- cubic rubidium cadmium fluoride [Pm3̄m]: rSCAN calculated largest energy gap near the Fermi level 3.895 eV, calculated highest occupied to lowest unoccupied eigenvalue gap 3.895 eV
- tantalum disilicide (TaSi₂) [P3₂12], neutral Si vacancy (VSi) (site 1 of 2), 27-atom cell, Si-rich: PET-OMat-S (machine-learned potential) energy of formation 1.78 eV